crystal & space group & case & method & result & experiment \\
\hline
Na2MoO4 & Fd-3m & - & r²SCAN & theoretical density 3.67 g/cc; ΔE vs. competing phases -103 meV per atom; cohesive energy per atom 4.97 eV per atom & density 3.6 g/cm³ (cubic, H1_1 type) \\
Zn$_{18}$NiW$_{17}$N$_{36}$ & P3m1 & - & r²SCAN & theoretical density 11.40 g/cc; ΔE vs. competing phases 107 meV per atom; cohesive energy per atom 5.06 eV per atom & - \\
Zn(BF$_{4}$)F & C2/c & - & r2SCAN+rVV10 & theoretical density 3.53 g/cc; ΔE vs. competing phases 2 meV per atom; cohesive energy per atom 4.65 eV per atom & - \\
Hf$_{2}$BBi & P6$_{3}$/mmc & - & r²SCAN & theoretical density 12.47 g/cc; ΔE vs. competing phases -21 meV per atom; cohesive energy per atom 5.86 eV per atom; total density of states (TDOS) at E$_{F}$ 0.47 per eV per atom & - \\
HfTiN & Cmmm & - & r²SCAN & theoretical density 9.64 g/cc; ΔE vs. competing phases 19 meV per atom; cohesive energy per atom 6.67 eV per atom; total density of states (TDOS) at E$_{F}$ 0.42 per eV per atom & - \\
ScMo2Al4 & I4/mmm & - & r²SCAN & theoretical density 4.96 g/cc; ΔE vs. competing phases 7 meV per atom; cohesive energy per atom 4.64 eV per atom; total density of states (TDOS) at E$_{F}$ 0.44 per eV per atom & - \\
rocksalt TlI & - & - & r2SCAN+rVV10 & theoretical density 6.51 g/cc; ΔE vs. competing phases 18 meV per atom; cohesive energy per atom 2.59 eV per atom & TlI (Cmcm): density 7.1 g/cm³ (298 K), cohesive energy 425 kJ/mol, or 2.2 eV per atom (heats of formation) \\
scheelite-type NaDyW2O8 & I-4 & - & r²SCAN & theoretical density 7.49 g/cc; ΔE vs. competing phases -25 meV per atom & - \\
Mg$_{2}$HfTi$_{2}$N$_{5}$ & Immm & - & r²SCAN & theoretical density 6.34 g/cc; ΔE vs. competing phases 58 meV per atom; total density of states (TDOS) at E$_{F}$ 0.17 per eV per atom & - \\
Ba$_{2}$NiRh & R3m & - & r2SCAN+rVV10 & theoretical density 5.49 g/cc; ΔE vs. competing phases -2 meV per atom; cohesive energy per atom 3.94 eV per atom; total density of states (TDOS) at E$_{F}$ 0.33 per eV per atom & - \\
Hf$_{3}$As$_{2}$ & Pnma & - & r²SCAN & theoretical density 11.80 g/cc; ΔE vs. competing phases -14 meV per atom; cohesive energy per atom 6.04 eV per atom; total density of states (TDOS) at E$_{F}$ 0.42 per eV per atom & - \\
Hf$_{7}$RuO$_{16}$ & P1 & - & r²SCAN & theoretical density 9.97 g/cc; ΔE vs. competing phases 77 meV per atom; cohesive energy per atom 7.41 eV per atom & - \\
MgCN$_{2}$ & R$\bar{3}$m & - & r²SCAN & theoretical density 2.47 g/cc; cohesive energy per atom 5.48 eV per atom & - \\
Y2RuZn4 & P4/nmm & - & r²SCAN & theoretical density 7.12 g/cc; ΔE vs. competing phases -30 meV per atom; cohesive energy per atom 3.35 eV per atom; total density of states (TDOS) at E$_{F}$ 0.13 per eV per atom & - \\
Ge$_{3}$F$_{8}$ & P2$_{1}$/c & - & r2SCAN+rVV10 & theoretical density 4.29 g/cc; ΔE vs. competing phases -25 meV per atom; cohesive energy per atom 4.18 eV per atom & - \\
Ti$_{2}$Cr$_{2}$C$_{3}$ & R$\bar{3}$m & spin-unpolarized & r²SCAN & theoretical density 5.61 g/cc; cohesive energy per atom 6.06 eV per atom; total density of states (TDOS) at E$_{F}$ 0.692 per eV per atom & - \\
K$_{2}$Cu$_{5}$Te$_{5}$ & Cmcm & - & r²SCAN & theoretical density 5.53 g/cc; ΔE vs. competing phases -3 meV per atom; cohesive energy per atom 3.15 eV per atom; total density of states (TDOS) at E$_{F}$ 0.19 per eV per atom & - \\
HfTaN & P4/nmm & spin-unpolarized & r²SCAN & theoretical density 14.69 g/cc; cohesive energy per atom 7.60 eV per atom; total density of states (TDOS) at E$_{F}$ 0.444 per eV per atom & - \\
Hf$_{3}$Ir$_{4}$Al$_{8}$ & Fm$\bar{3}$m & - & r²SCAN & theoretical density 10.81 g/cc; ΔE vs. competing phases -27 meV per atom; cohesive energy per atom 6.05 eV per atom; total density of states (TDOS) at E$_{F}$ 0.25 per eV per atom & - \\
Tm$_{4}$S$_{3}$ & R$\bar{3}$m & - & r²SCAN & theoretical density 8.42 g/cc; ΔE vs. competing phases 23 meV per atom; total density of states (TDOS) at E$_{F}$ 0.36 per eV per atom & - \\
HgCdSe2 & P-4m2 & - & r2SCAN+rVV10 & theoretical density 6.81 g/cc; ΔE vs. competing phases 17 meV per atom; cohesive energy per atom 2.34 eV per atom & - \\
Hf3SnO8 & P1 & - & r²SCAN & theoretical density 9.29 g/cc; ΔE vs. competing phases 34 meV per atom; cohesive energy per atom 7.04 eV per atom & - \\
In(IO3)2(OH)·H2O & P-1 & - & r2SCAN+rVV10 & theoretical density 4.76 g/cc; ΔE vs. competing phases 6 meV per atom; cohesive energy per atom 3.39 eV per atom & - \\
MnFe$_{53}$ & R32 & - & r²SCAN & theoretical density 7.56 g/cc; ΔE vs. competing phases 149 meV per atom; cohesive energy per atom 4.49 eV per atom; total density of states (TDOS) at E$_{F}$ 0.66 per eV per atom & - \\
Zr$_{4}$Pt$_{2}$N & Fd$\bar{3}$m & - & r²SCAN & theoretical density 10.43 g/cc; ΔE vs. competing phases 1 meV per atom; cohesive energy per atom 6.87 eV per atom; total density of states (TDOS) at E$_{F}$ 0.20 per eV per atom & - \\
Sr7Cu8MnO16 & I-4m2 & - & r2SCAN+U & theoretical density 5.76 g/cc; ΔE vs. competing phases 80 meV per atom & - \\
CuNiCoS4 & Imma, orthorhombic & - & r2SCAN+rVV10 & theoretical density 4.88 g/cc; ΔE vs. competing phases -17 meV per atom; cohesive energy per atom 4.27 eV per atom; total density of states (TDOS) at E$_{F}$ 0.32 per eV per atom & - \\
Si$_{2}$ON$_{2}$ & Cmc2$_{1}$ & - & r2SCAN+rVV10 & theoretical density 2.83 g/cc; ΔE vs. competing phases -17 meV per atom; cohesive energy per atom 6.29 eV per atom & density 2.81 g/cm³ (orthorhombic, theoretical (full) density) \\
elpasolite Cs$_{2}$NaSmF$_{6}$ & - & - & r²SCAN & theoretical density 4.84 g/cc; ΔE vs. competing phases 0 meV per atom & - \\
Ba$_{3}$Ir$_{2}$O$_{9}$ & R$\bar{3}$c & - & r²SCAN & theoretical density 7.65 g/cc; ΔE vs. competing phases -27 meV per atom; cohesive energy per atom 5.19 eV per atom & - \\
Ba3In2O5Te & Pmma & no spin & r²SCAN & theoretical density 6.48 g/cc; cohesive energy per atom 4.78 eV per atom & - \\
Ag$_{2}$GeTeS$_{2}$ & Imm2 & - & r2SCAN+rVV10 & theoretical density 5.35 g/cc; ΔE vs. competing phases 37 meV per atom; cohesive energy per atom 3.38 eV per atom & - \\